Calculated properties

At the r2SCAN+rVV10 with HSE06 band edges level, La4Ti3O12 (0001) [R-3] with a LaAlO3 (0001) [R-3c] overlayer shows a valence band offset E_v(LaAlO3) − E_v(La4Ti3O12) of -0.817 eV and a conduction band offset E_c(LaAlO3) − E_c(La4Ti3O12) of -0.0689 eV.